## amorphous Al$_{2}$O$_{3}$ surface with an OH density of 7.2 nm⁻², MoO2Cl2 adsorbed on a full inhibitor layer of pyridine (bound by pyridine → pyridine*; 0.9 per nm²), 1.11 nm² supercell
HSE06-D3(BJ)//r2SCAN+rVV10 results
remark: not checked against measurements; one patch of a glass that a learned potential made; the slab has a lower form
adsorption energy for molecular (undissociated) adsorption, negative if favourable: -1.91 eV

## neutral Ru atom interacting with a neutral La atom in vacuum, spin treatment: unrestricted, state: lowest found
scalar-relativistic PBE0 results
remark: unlike r2SCAN's
net number of unpaired electrons at 0.7 Å: 3

## amorphous In-Ga-Zn-O (In:Ga:Zn = 3:1:1), O atom (bonded to 3 In; 3.78 Å from the defect) at an O vacancy holding one H (charge -1; as H on metal; the missing O was bonded to 3 In; nearest metals In at 1.8 Å, In at 2.0 Å, In at 2.5 Å, Zn at 2.6 Å and In at 3.6 Å)
r²SCAN results
remark: not checked against measurements; a learned potential made the glass; metals trap two of the electrons, and in HSE06 such forms are almost never as stable as charge +1; without the cell's charged background, about 0.2 eV higher per unit of positive charge; with the core hole its sign may differ
initial-state contribution to the O 1s binding energy shift from the average over O atoms in the defect-free film: -0.35 eV
initial-state chemical shift of the O 1s XPS binding energy from the same atom's defect-free value: -0.23 eV

## the aqueous cleavage of the Si-O bond of Si(OH)2-O in the ring Si(OH)2O(Si(OH)2O)3 (a cluster model of SiO2) by water, 3 further explicit waters, in pure water, an alternative to the lowest path found, associative path
LC-ωPBE-D3(BJ)/SMD//B3LYP-D4 results
remark: this method missed its lab check
Gibbs energy of activation at 25 °C taken as the largest increase from the reactants or any preceding minimum: 83.6 kJ mol⁻¹

## an isolated pair of neutral Al and K atoms, lowest electronic state found
scalar-relativistic r2SCAN results
E(HOMO) at a distance of 0.125 Å: -3.83 eV
E(HOMO) at a distance of 0.15 Å: -3.22 eV
E(HOMO) at a distance of 0.2 Å: -1.99 eV
E(HOMO) at a distance of 0.25 Å: -5.42 eV
E(HOMO) at a distance of 0.3 Å: -6.84 eV
E(HOMO) at a distance of 0.35 Å: -7.07 eV

## hafnium zirconium oxide (HfZrO$_{4}$) (Pc, #7), C on the O site, polar orthorhombic phase, Hf and Zr in alternate (001) planes, charge +2, at a 4-fold site of O, C1 symmetry, atom: the defect's C, with 2 O, 1 Hf and 2 Zr as neighbours
r²SCAN results
single-atom spring constant k$_{max}$ along the stiffest direction with all other atoms clamped: 27.0 eV/Å²
middle eigenvalue of the on-site force-constant matrix with all other atoms held fixed: 22.4 eV/Å²
minimum principal value of the onsite force-constant tensor Φ$_{ii}$ (all other atoms clamped): 10.7 eV/Å²

## amorphous form of Ga$_{2}$O$_{3}$, O atom (neighbours Ga at 1.83 Å (which has 4 O), Ga at 1.99 Å (5 O), Ga at 2.09 Å (5 O), Ga at 2.09 Å (5 O)), quenched structure 3, no defects, broadening of 1 eV, energy axis shifted so the ZnO peak matches experiment
r2SCAN with a full core hole results
remark: such values missed their lab check; a learned potential made the glass
photon energy at which the O K-edge absorption cross section first reaches 0.25 Mb: 533.12 eV
intensity-weighted mean energy of the O K-edge absorption (528–548 eV): 539.06 eV
O K-edge NEXAFS peak position (1st of 2): 534.8 eV
position of the 2nd of 2 oxygen K-edge absorption peaks: 538.1 eV

## reaction Ni(acac)2* → Ni(CH3C(O)CC(CH3)O)(acac)* + H* on Al/Ni-terminated NiAl(110) precovered with 7.3 CH3 per nm², 1.64 nm² cell, acac: acetylacetonate
harmonic transition-state theory on r2SCAN+rVV10//rev-vdW-DF2 results
remark: the same calculation in rev-vdW-DF2 missed its lab check on clean surfaces' barriers; may be too fast, as any rise to the separated fragments isn't counted
decadic logarithm of the forward rate coefficient in s⁻¹ at 200 °C: -9.6
decadic logarithm of the forward rate coefficient in s⁻¹ at 300 °C: -6.0
decadic logarithm of the forward rate coefficient in s⁻¹ at 400 °C: -3.4
log10(reaction probability per collision from the gas) at 300 °C, site blocking by the layer ignored: -15.2

## 3-atom tantalum cluster on the (110) surface of tungsten, most stable configuration found, no reaction with the surface
r2SCAN+rVV10 results
remark: this method missed its lab check
binding energy per atom relative to isolated adatoms (positive = bound): 0.42 eV
E_(N−1) + E$_{1}$ − E$_{N}$ (adsorbed clusters and isolated adatom): 0.84 eV
excess energy per atom relative to the bulk metal: 0.49 eV
energy released per atom on forming the adsorbed cluster from free gas-phase atoms (positive if exothermic): 7.81 eV

## niobium arsenide (NbAs) (I4$_{1}$md, #109), freestanding [110]-oriented nanowire, 0.8 nm in diameter,, Nb$_{7}$As$_{7}$ per period, 14 atoms in total
PBEsol on rescaled r2SCAN geometries results
remark: partly reconstructed from the ideal cut
electronic density of states at the Fermi energy, N(E$_{F}$): 0.384 states/(eV atom)

## 4H-SiC(0001) with 1 ML of OH atop the surface Si atoms, gain peak (mostly the symmetric C-H stretch of CH3 bonded to Si) in the infrared difference spectrum (after less before, reacting groups only, field normal to the surface, 20 cm-1 line width) of the step O-H* + SiMe3(NMe2) → O-SiMe3* + HNMe2, cell area 1.0 nm²
r2SCAN+rVV10 results
remark: an idealized termination; the product may have lower forms
harmonic vibrational frequency: 3020 cm-1

## OH-terminated amorphous SiO$_{2}$ (4.1 OH nm⁻²), O atom (in CH2O; bonded to C, and to Si of the surface) of reacted HCHO (inserted into a surface Si-O bond), adsorbate coverage of 0.69 per nm²
r2SCAN ΔSCF on r2SCAN+rVV10 geometries results
remark: its lab check passed, but had no case like this; one small patch, and a learned potential made the glass; the surface is metastable, as it has a lower form; other products may be lower
O 1s core-level binding energy (CLBE, from the surface's pre-adsorption vacuum level, aligned to one measured peak): 538.48 eV
ΔBE(O 1s) vs. the substrate peak: 0.27 eV
O 1s CLS in the initial-state approximation, relative to the substrate peak: 0.23 eV
final-state relaxation term in BE(O 1s) − BE(substrate O 1s): 0.04 eV

## Mo(111) with adsorbed MoCl$_{5}$
detailed balance with unit sticking on r2SCAN+rVV10//rev-vdW-DF2 results
remark: the same calculation in rev-vdW-DF2 missed its lab check on binding energies; some starts fell apart, so it may be short-lived
log10 of the rate constant for desorption in s⁻¹ at 200 °C: -61.0
log10 of the rate constant for desorption in s⁻¹ at 300 °C: -47.2
log10 of the rate constant for desorption in s⁻¹ at 400 °C: -37.5

## (2×1)-reconstructed Si(100) surface with each dimer atom capped by one Cl, C atom (in CH3; bonded to 3 H, and to Si of the surface) of reacted HfCp2Me2 (split into C11H13ClHf (with Cl from the slab, with no bond to the surface) and CH3 (on Si)), adsorbate coverage of 0.85 per nm²
r2SCAN+rVV10 results
remark: other products may be lower
bond distance R(C–H): 1.09 angstrom
C(adsorbate)-Si(surface) bond distance: 1.87 angstrom
height above the topmost non-hydrogen atom of the adsorbate-free surface: -0.1 angstrom

## clean (001) face of TiSi$_{2}$ in the C54 structure, Cl atom (bonded to Al, and to Ti of the surface) of intact adsorbed AlMe2Cl, adsorbate coverage of 0.64 per nm²
r2SCAN+rVV10 results
remark: the thin slab distorts; the surface is metastable, as it has a lower form; at best metastable, as a reacted form is lower
bond distance R(Cl–Al): 2.34 angstrom
Cl(adsorbate)-Ti(surface) bond distance: 2.53 angstrom
height above the topmost non-hydrogen atom of the adsorbate-free surface: 2.5 angstrom

## wurtzite GaN alloyed with Zn and Sn at 16.7% and 16.7% of the cation sites, respectively, unstressed, disorder represented by a single Ga$_{32}$Zn$_{8}$Sn$_{8}$N$_{48}$ quasirandom cell
HSE results
remark: not checked against measurements
static k value perpendicular to the c-axis at fixed strain: 10.30
ε$_{zz}$ (static, z ∥ c) at constant strain: 11.49

## gas-phase dissociation FeCpH(CO)⁻ → FeH(CO) + Cp⁻
ωB97M-V//ωB97X-D3(BJ) results
remark: not checked against measurements
reaction energy for dissociation at 0 K: 2.34 eV

## FSG dielectric (SiOF) with [F] = 7 at.% (Si$_{36}$F$_{8}$O$_{68}$), reaction Si-O + H2 → Si-H + H-O of one molecule with one Si-O bond, at one Si–O bond (1.62 Å) chosen for its low-lying transition state, where the attacked Si has 1 F and 3 O neighbors and the leaving O has 2 Si neighbors and a bond angle of 135°
r2SCAN+rVV10 results
remark: not checked against measurements; the glass is a bond-switching model
energy of the unreacted molecule adjacent to the bond vs. the isolated molecule and guest-free glass: -0.11 eV

## amorphous Ga-Zn-O with Ga:Zn = 1:5, O atom (bonded to 1 Ga and 3 Zn; 3.22 Å from the defect) at an O vacancy holding two H (charge +2; as one H on metal and a hydroxyl; the missing O was bonded to 4 Zn; nearest metals Zn at 2.1 Å, Zn at 2.2 Å, Zn at 2.3 Å, Zn at 2.8 Å and Zn at 3.7 Å)
r²SCAN results
remark: such values missed their lab check; a learned potential made the glass
oxygen-17 quadrupolar coupling C_Q: -2.79 MHz
asymmetry parameter η of the electric field gradient tensor: 0.65

## ion-pair production in the gas phase (e + PtBr$_{2}$ → PtBr⁺ + Br⁻ + e)
CCSD(T)//ωB97X-D3(BJ) results
remark: not checked against measurements
minimum energy thermochemically required for the reaction at 0 K: 9.14 eV

## uncovered (111) face of iridium, surface Ir atom (bonded to 9 Ir, and to F of the adsorbate; level with the adsorbate-free surface's top heavy atom; one of 3 alike) beside reacted ClF3 (split into Cl (on Ir) and 3 × F (on Ir)), adsorbate coverage of 0.98 per nm²
r2SCAN ΔSCF on r2SCAN+rVV10 geometries results
remark: its lab check passed, but had no case like this; other products may be lower
E$_{B}$(Ir 4f7/2) (E$_{F}$ = 0, calibrated to one experimental line): 60.93 eV
ΔBE(Ir 4f7/2) vs. the substrate peak: 0.13 eV
Ir 4f7/2 CLS in the initial-state approximation, relative to the substrate peak: 0.11 eV
final-state relaxation term in BE(Ir 4f7/2) − BE(substrate Ir 4f7/2): 0.02 eV

## gaseous AlH(NMe3), name: hydrido(trimethylamine)aluminium
ωB97X-D3(BJ) results
Hirshfeld atomic charge of Al: -0.02 e
charge from Hirshfeld population analysis on the lone H bound to the central Al: -0.23 e
Hirshfeld charge on the trimethylamine ligand: 0.25 e

## dissociation of adsorbed COOH into adsorbed CO$_{2}$ and H on Ru(0001)
optB88-vdW//rev-vdW-DF2 results
remark: the same calculation in rev-vdW-DF2 missed its lab check
transition-state energy relative to the adsorbed reactant: 1.03 eV

## polar Pca2₁ phase of Hf$_{0.5}$Zr$_{0.5}$O$_{2}$ with 18.8 cat.% Ce, unstressed, disorder represented by a single Hf$_{13}$Zr$_{13}$Ce$_{6}$O$_{64}$ quasirandom cell
GGA-PBEsol results
remark: not checked against measurements
B$_{H}$: 211 GPa
shear modulus G (VRH): 92 GPa

## the aqueous cleavage of the Si-O bond of Si(OSiH3)(OH)2-OSiH3 (a cluster model of SiO2) by HF with HCl, 3 further explicit waters, etchant at 1 mol/L, its parts already together, associative path
r2SCAN-D4/SMD//B3LYP-D4 results
remark: this method missed its lab check
Gibbs free energy of association of the separated reactants into the reactant complex at 25 °C: 11.9 kJ mol⁻¹
Gibbs free energy of the first transition state (Si-F bond formation and 3 H transfers) relative to the separated reactants at 25 °C: 57.3 kJ mol⁻¹
ΔG for forming the first intermediate, an adduct, from the separate reactants at 25 °C: 24.0 kJ mol⁻¹
ΔG of the second intermediate vs. separated reactants (adduct, 25 °C): 39.9 kJ mol⁻¹
Int3 adduct free energy vs. free reactants (25 °C): 36.0 kJ mol⁻¹
Gibbs free energy of the fourth transition state (Si-O bond cleavage) relative to the separated reactants at 25 °C: 37.8 kJ mol⁻¹

## amorphous In-Ga-Zn-O (In:Ga:Zn = 1:1:2), Zn atom (bonded to 4 O; 3.88 Å from the defect) at an O vacancy holding one H (charge -1; as H on metal; the missing O was bonded to 1 Ga and 2 Zn; nearest metals Zn at 1.6 Å, Zn at 1.9 Å, Ga at 2.0 Å, Zn at 2.9 Å and Ga at 3.3 Å)
r²SCAN results
remark: not checked against measurements; a learned potential made the glass; it may ionize in a larger cell; metals trap two of the electrons, and in HSE06 such forms are almost never as stable as charge +1; without the cell's charged background, about 0.2 eV higher per unit of positive charge; with the core hole its sign may differ
initial-state contribution to the Zn 1s binding energy shift from the average over Zn atoms in the defect-free film: -0.07 eV
initial-state chemical shift of the Zn 1s XPS binding energy from the same atom's defect-free value: 0.07 eV

## amorphous Si3N4 with 4.3 NH2 and 4.3 NH per nm², reaction NH2* + benzotriazole → C6H4N3* + NH3, 1.16 nm² cell, gas at 10 Pa
transition-state theory on r2SCAN+rVV10 results
remark: this method missed its lab check on sticking probabilities; its edge-sharing tetrahedra may be unusually reactive; one patch of a glass that a learned potential made; the saddle may be that of another motion; the slab has a lower form
activation energy for reaction out of the adsorbed state from the Arrhenius equation at 250 °C: 1.18 eV
log10 of the attempt frequency for reaction from the adsorbed state in s⁻¹ at 250 °C: 12.9
log10 k$_{fwd}$ (k$_{fwd}$ in s⁻¹, adsorbed reactant) at 250 °C: 1.5
common logarithm of the rate coefficient for the reverse process (per second) at 250 °C: 4.1
log10 of the reactive sticking coefficient at 250 °C: -6.2

## thermal ALD of Rh on Rh(111) from Rh(cod)Cp, then H2, doses: 10 Pa for 2 s then 100 Pa for 10 s, with 5 s purges, cod: 1,5-cyclooctadiene
a mean-field microkinetic model on rev-vdW-DF2 (worse than guessing on published processes) results
remark: this model missed its lab check; the model has no sink for the precursor's carbon, so any that stays limits growth; no growth of Rh; that may be false, as this functional puts deposition too far uphill
net Rh loading per cycle at T = 100 °C: 0.00 atoms/nm²

## gallium nitride (GaN), complex formed by a F interstitial defect and a H interstitial defect, charge +1, spin 1/2, about C1 symmetry, nucleus: Ga with 4 N at 1.92 to 1.95 Å, 4.38 Å from the atom with the most spin
DD-PBE0 on HSE06 geometries results
remark: a lower, rearranged state exists; the isotropic part lacks core polarization
isotropic hyperfine parameter a(⁶⁹Ga): 7.31 MHz
⁶⁹Ga anisotropic hyperfine parameter b (A∥ = a + 2b): 2.40 MHz

## neutral Na atom interacting with a neutral Tc atom in vacuum, spin treatment: unrestricted, state: lowest found
scalar-relativistic r2SCAN results
net number of unpaired electrons at 1.4 Å: 2
net number of unpaired electrons at 1.5 Å: 2
net number of unpaired electrons at 1.8 Å: 4
net number of unpaired electrons at 2 Å: 4
net number of unpaired electrons at 2.2 Å: 4
net number of unpaired electrons at 2.4 Å: 4

## the gas-phase protolysis Ir(EtCp)(cod) + HI → Ir(cod)I + EtCpH, EtCpH: 1-ethylcyclopentadiene, cod: 1,5-cyclooctadiene
PBE0-D3(BJ)//ωB97X-D3(BJ) results
remark: the same calculation in ωB97M-V missed its lab check on transition metals' reaction enthalpies
ΔH$_{rxn}$ at 298 K: 77.6 kJ mol⁻¹

## amorphous InGaZnO$_{4}$ generated with a cooling rate of 3 K/ps, O atom (bonded to 1 In, 1 Ga and 1 Zn at 1.81 to 2.16 Å), non-defective cell, melt-quench realization 3
LAK on r2SCAN geometries results
remark: such values missed their lab check; a learned potential made the glass
oxygen-17 quadrupolar coupling C_Q: 5.06 MHz